Calculated properties

## gas-phase reaction PCl2(OtBu) → PCl2 + OtBu
ωB97M-V//PBE0-D3(BJ) results
remark: not checked against measurements
bond dissociation enthalpy at 298 K: 361.5 kJ/mol
Gibbs energy of reaction at 298 K and 1 bar: 306 kJ/mol
Gibbs energy of reaction at 500 K and 1 bar: 266 kJ/mol
Gibbs energy of reaction at 700 K and 1 bar: 228 kJ/mol

## the gas-phase reaction Co(acac)2 → Co(acac) + acac, acac: acetylacetonato
r²SCAN-D4//PBE0-D3(BJ) results
remark: not checked against measurements
bond dissociation enthalpy at 298 K: 434.2 kJ/mol

## gas-phase reaction SiH3F → SiH3 + F
r²SCAN-D4//PBE0-D3(BJ) results
bond dissociation enthalpy at 298 K: 608.0 kJ/mol

## gas-phase reaction SiF3(StBu) → SiF3 + StBu
CCSD(T)//PBE0-D3(BJ) results
remark: not checked against measurements
bond dissociation enthalpy at 298 K: 393.3 kJ/mol